We ran DFT (r2SCAN) on an In atom (bonded to 6 O; to 5 O without the defect; 3.71 Å from the defect) at an O vacancy holding two H (charge 0; as two H on metals; the missing O was bonded to 2 In and 1 Ga; nearest metals Ga at 1.9 Å, In at 2.0 Å, In at 2.1 Å, In at 3.4 Å and In at 3.8 Å) in amorphous In-Ga oxide (In:Ga = 2:1) (remark: such values missed their lab check, which had only other elements; a learned potential made the glass; the structure isn't a minimum in HSE06; includes a lasting rearrangement of the glass) and found that its quadrupole coupling C_Q of ¹¹⁵In is 373 MHz and its field-gradient asymmetry η is 0.21.